Computed values

We ran r2SCAN with HSE06 band edges on the Hᵢ defect in La₂O₂Te [#139] and found that its transition level (+1/-1) above E_v is 1.05 eV and its transition level (+1/-1) below E_c is 1.73 eV.